Calculations on the second transition state in the aqueous oxidation of the Si-Ge bond of Si(OSiH3)3-GeH3 (a cluster model of SiGe under its native oxide) by HO2⁻ (3 further explicit waters, etchant at 1 mol/L, multistep oxidation; at this point: Ge-O forms, Si-Ge breaks, O-O breaks and H transfer) with ωB97M-V/SMD//B3LYP-D4 yield a Si(central)–Ge(leaving) Wiberg index of 0.59, an intrinsic atomic orbital partial charge on the central silicon atom of 1.64 e and a leaving Ge atom charge (IAO) of 0.15 e. With ωB97M-V/SMD//B3LYP-D4, we obtain for the second transition state in the aqueous oxidation of the Si-Ge bond of SiH2(GeH3)-GeH3 (a cluster model of SiGe) by H2O2 with F⁻ (3 further explicit waters, etchant at 1 mol/L, its parts already together, multistep oxidation; at this point: Ge-O forms, Si-Ge breaks, O-O breaks and H transfer) a Si(central)–Ge(leaving) Wiberg index of 0.61, an intrinsic atomic orbital partial charge on the central silicon atom of 0.64 e and a leaving Ge atom charge (IAO) of 0.07 e. Calculations on the intermediate in the aqueous oxidation of the Si-Ge bond of SiH(GeH3)2-GeH3 (a cluster model of SiGe) by peracetic acid (3 further explicit waters, etchant at 1 mol/L, multistep oxidation; at this point: adduct) with ωB97M-V/SMD//B3LYP-D4 yield a Si(central)–Ge(leaving) Wiberg index of 0.96, an intrinsic atomic orbital partial charge on the central silicon atom of 0.39 e, a leaving Ge atom charge (IAO) of 0.20 e and a Si–O Wiberg index for the newly created bond of 0.28. Calculations on the transition state in the aqueous oxidation of the Si-Ge bond of SiH2(GeH3)-GeH3 (a cluster model of SiGe) by H2O2 with HF (3 further explicit waters, etchant at 1 mol/L, its parts already together, one-step oxidation; at this point: Si-O forms, Ge-O forms, Si-Ge breaks, O-O breaks and 4 H transfers) with ωB97M-V/SMD//B3LYP-D4 yield a Si(central)–Ge(leaving) Wiberg index of 0.73, an intrinsic atomic orbital partial charge on the central silicon atom of 0.63 e, a leaving Ge atom charge (IAO) of 0.18 e and a Wiberg bond index (WBI) for the incipient Si–O bond of 0.47. With ωB97M-V/SMD//B3LYP-D4, we obtain for the second transition state of Si-Ge bond breaking during aqueous etching of SiGe with HF (modeled by the SiH₂F-GeH₃ cluster) (3 further explicit waters, etchant at 1 mol/L, associative path; at this point: Si-Ge breaks) a Si(central)–Ge(leaving) Wiberg index of 0.39, an intrinsic atomic orbital partial charge on the central silicon atom of 1.35 e and a leaving Ge atom charge (IAO) of -0.26 e. Calculations on the first transition state in the aqueous cleavage of the Si-Ge bond of SiH3-GeH3 (a cluster model of SiGe) by HF2⁻ (3 further explicit waters, etchant at 1 mol/L, associative path; at this point: Si-F forms) with ωB97M-V/SMD//B3LYP-D4 yield a Si(central)–Ge(leaving) Wiberg index of 0.88, an intrinsic atomic orbital partial charge on the central silicon atom of 0.60 e, a leaving Ge atom charge (IAO) of 0.09 e and a Wiberg bond index (WBI) for the incipient Si–F bond of 0.19. With ωB97M-V/SMD//B3LYP-D4, we obtain for the first transition state (TS1) in the aqueous reaction of H2O with SiH(GeH₃)₂-GeH₃ (SiGe model cluster, Si-Ge bond cleavage) (3 further explicit waters, in pure water, associative path; at this point: Si-O forms and 2 H transfers) a Si(central)–Ge(leaving) Wiberg index of 0.66, an intrinsic atomic orbital partial charge on the central silicon atom of 0.50 e, a leaving Ge atom charge (IAO) of -0.05 e and a Wiberg bond index (WBI) for the incipient Si–O bond of 0.40. With ωB97M-V/SMD//B3LYP-D4, we obtain for the first transition state (TS1) in the aqueous reaction of H2O with SiH₂(OH)-Ge(GeH₃)₃ (SiGe model cluster, Si-Ge bond cleavage) (3 further explicit waters, in pure water, direct path with no adduct; at this point: Si-O forms, Si-Ge breaks and H transfer) a Si(central)–Ge(leaving) Wiberg index of 0.19, an intrinsic atomic orbital partial charge on the central silicon atom of 1.31 e, a leaving Ge atom charge (IAO) of -0.41 e and a Wiberg bond index (WBI) for the incipient Si–O bond of 0.61. With ωB97M-V/SMD//B3LYP-D4, we obtain for the first intermediate in the aqueous cleavage of the Si-Ge bond of SiH(GeH3)F-GeH3 (a cluster model of SiGe) by F⁻ (3 further explicit waters, etchant at 1 mol/L, associative path; at this point: adduct) a Si(central)–Ge(leaving) Wiberg index of 0.94, an intrinsic atomic orbital partial charge on the central silicon atom of 0.88 e and a leaving Ge atom charge (IAO) of 0.17 e. With ωB97M-V/SMD//B3LYP-D4, we obtain for the second transition state of water attack on the SiGe model cluster SiH(SiH₃)₂-GeH₃ in aqueous solution (Si–Ge cleavage pathway) (3 further explicit waters, in pure water, direct path with no adduct; at this point: H transfer) a Si(central)–Ge(leaving) Wiberg index of 0.06, an intrinsic atomic orbital partial charge on the central silicon atom of 0.62 e and a leaving Ge atom charge (IAO) of -0.34 e. Calculations on the first transition state in the aqueous cleavage of the Si-Ge bond of Si(OSiH3)3-GeH3 (a cluster model of SiGe under its native oxide) by F⁻ (3 further explicit waters, etchant at 1 mol/L, associative path; at this point: Si-F forms) with ωB97M-V/SMD//B3LYP-D4 yield a Si(central)–Ge(leaving) Wiberg index of 0.89, an intrinsic atomic orbital partial charge on the central silicon atom of 1.54 e, a leaving Ge atom charge (IAO) of 0.17 e and a Wiberg bond index (WBI) for the incipient Si–F bond of 0.17. Calculations on the second transition state in the aqueous oxidation of the Si-Ge bond of SiH2(GeH3)-GeH3 (a cluster model of SiGe) by H2O2 with NH3 (3 further explicit waters, etchant at 1 mol/L, its parts already together, multistep oxidation; at this point: Ge-O forms, Si-Ge breaks, O-O breaks and 2 H transfers) with ωB97M-V/SMD//B3LYP-D4 yield a Si(central)–Ge(leaving) Wiberg index of 0.56, an intrinsic atomic orbital partial charge on the central silicon atom of 0.65 e and a leaving Ge atom charge (IAO) of 0.05 e. With ωB97M-V/SMD//B3LYP-D4, we obtain for the first transition state in the aqueous oxidation of the Si-Ge bond of SiH(GeH3)(SiH3)-GeH3 (a cluster model of SiGe) by H2O2 (3 further explicit waters, etchant at 1 mol/L, multistep oxidation; at this point: Si-O forms and 2 H transfers) a Si(central)–Ge(leaving) Wiberg index of 0.76, an intrinsic atomic orbital partial charge on the central silicon atom of 0.37 e, a leaving Ge atom charge (IAO) of 0.02 e and a Wiberg bond index (WBI) for the incipient Si–O bond of 0.31. Calculations on the second intermediate in the aqueous oxidation of the Si-Ge bond of SiH2(OH)-Ge(GeH3)3 (a cluster model of SiGe) by peracetic acid (3 further explicit waters, etchant at 1 mol/L, multistep oxidation; at this point: adduct) with ωB97M-V/SMD//B3LYP-D4 yield a Si(central)–Ge(leaving) Wiberg index of 0.93, an intrinsic atomic orbital partial charge on the central silicon atom of 0.87 e and a leaving Ge atom charge (IAO) of -0.18 e. With ωB97M-V/SMD//B3LYP-D4, we obtain for the transition state in the aqueous oxidation of the Si-Ge bond of Si(GeH3)(OH)2-GeH3 (a cluster model of SiGe) by Cl2 (3 further explicit waters, etchant at 1 mol/L, one-step oxidation; at this point: Si-Cl forms, Ge-Cl forms, Si-Ge breaks and Cl-Cl breaks) a Si(central)–Ge(leaving) Wiberg index of 0.69, an intrinsic atomic orbital partial charge on the central silicon atom of 1.19 e, a leaving Ge atom charge (IAO) of 0.15 e and a Wiberg bond index (WBI) for the incipient Si–Cl bond of 0.13. With ωB97M-V/SMD//B3LYP-D4, we obtain for the first intermediate in the aqueous cleavage of the Si-Ge bond of Si(GeH3)(OH)2-GeH3 (a cluster model of SiGe) by HO2⁻ (keeping its O-O bond) (3 further explicit waters, etchant at 1 mol/L, associative path; at this point: adduct) a Si(central)–Ge(leaving) Wiberg index of 0.71, an intrinsic atomic orbital partial charge on the central silicon atom of 1.30 e and a leaving Ge atom charge (IAO) of 0.00 e.